Calculated properties

* rhombohedral KNi4F12 in R3: r2SCAN+U D_calc 3.37 g cm⁻³, energy above the lowest-energy combination of other phases 6 meV atom⁻¹
* tetragonal Ba3Sc2O5Br2 in I4/mmm: HSE06+D3 ΔHf -3.24 eV atom⁻¹
* rhombohedral SrCdHf2O6 in R3, gap: HSE06: the Bethe-Salpeter equation (on r2SCAN's bands) S1 exciton binding energy (BSE) 0.346 eV, offset above S1 of the lowest singlet exciton that is not optically dark 0.000 meV
* orthorhombic TlF in Pbcm: r2SCAN+rVV10 D_calc 9.07 g cm⁻³, cohesive energy 3.51 eV atom⁻¹; vs experimental value: density = 8.36 g/cm³ (orthorhombic), cohesive energy = 582 kJ/mol (heats of formation)
* tetragonal TlScF4 in I4/mcm: r2SCAN ΔHf -3.48 eV atom⁻¹
* rhombohedral K3AuSe2 in R-3c: HSE06 calculated Eg^dir 3.27 eV
* LiBiPoI2 in P63mc: optB86b-vdW V/N 36.6 A^3/atom
* monoclinic FeNbI6 in C2: r2SCAN+U ΔHf -0.52 eV atom⁻¹
* tetragonal YScPdCu in P4/nmm: r2SCAN calculated band gap Eg 0.00 eV
* orthorhombic LaAuO in Pnma: r2SCAN+rVV10 D_calc 10.21 g cm⁻³, cohesive energy 5.86 eV atom⁻¹
* GdFe2Ge2 in I4/mmm: r2SCAN (remark: the magnetic order is undecided) largest atomic magnetic moment 7.07 μB, magnetization 1.71 T, magnitude of the spin polarization at the Fermi level 5 %, E(lowest non-FM order) − E(FM) 3 meV per magnetic atom
* cubic SrSiF6 in F-43m: PBE0 magnetic moment per atom 0.00 Bohr magnetons per atom